Simulation summary

Calculations on RbCaAt₃ (P6₃/mmc) with AM05+SOC yield a formation energy of -1.2 eV/atom. With PET-OMat-S (machine-learned potential), we obtain for Cu₆Zn₂N (Fm3̄m) (remark: without LO-TO splitting) a highest zone-center phonon frequency of 503 cm-1. With DFT (PBEsol), we obtain for Cs2AgBr (P4/mmm) a mean electron effective mass of 0.32 m_e. Calculations on Na2TlPSe4 (I-42m) (at 6 GPa) with DFT (PBEsol) yield a volume of 23 Å³/atom. With PET-MAD-S 1.6 (machine-learned potential), we obtain for Ti₂Ru₃Sb₂ (R3m) a lowest optical phonon at the zone centre (negative if imaginary) of 112.4 cm⁻¹. Calculations on WN₂ (P6̄m2) (+1.2% biaxial strain in the (10-10) plane) with r²SCAN+SOC yield a calculated band gap of 0.8 eV. Calculations on RhNi₄Al₅ (P4/mmm) with DFT (LDA) (remark: doubtful: it includes the strain energy of another functional's geometry) yield a formation energy of -0.8 eV/atom. Calculations on GaScInN3 (Imm2) with DFT (r2SCAN) yield a formation energy of -0.7 eV/atom. With DFT (r2SCAN), we obtain for Cu2HgZrSe2Te2 (Fmm2) a formation energy of -0.5 eV/atom. With DFT (PBEsol), we obtain for MgCdSSe (P3m1) (+3% biaxial strain in the (0001) plane, other dimensions held) (remark: without LO-TO splitting) a highest zone-center phonon frequency of 307 cm-1. Calculations on antiperovskite Ca₃NBi with B3LYP yield a calculated band gap of 1.6 eV. With PET-OMAD-S (machine-learned potential), we obtain for Nb₂Ru (P3̄m1) (at 4 GPa) a volume of 16 Å³/atom. With DFT (r2SCAN), we obtain for Ga₃AlBP₅ (R3m) (-2.25% uniaxial strain along [11-20]) a lowest optical phonon at the zone centre (negative if imaginary) of 64.05 cm⁻¹. With hybrid DFT (HSE06), we obtain for Ir₂Ni₄In₂BC (I4/mmm) a density of states within about 0.2 eV of the Fermi level of 0.366 states/eV per atom. With hybrid DFT (HSE06), we obtain for WS₃ (P6/mmm) a formation energy of 0.0 eV/atom. Calculations on HfNb2O7 (Pa-3) (on the lattice of HfV2O7) with DFT (PBEsol) (remark: without LO-TO splitting) yield a highest zone-center phonon frequency of 1002 cm-1.